1. Ra2DyNbO6 (Fm-3m): r2SCAN meta-GGA separation between the STH level and the top of the valence band 1.57 eV, hole self-trapping energy 0.49 eV
2. monoclinic Na<sub>4</sub>Ru(NO<sub>2</sub>)<sub>6</sub>·H<sub>2</sub>O (C2/c): r2SCAN meta-GGA separation between the STH level and the top of the valence band 1.75 eV, hole self-trapping energy 0.68 eV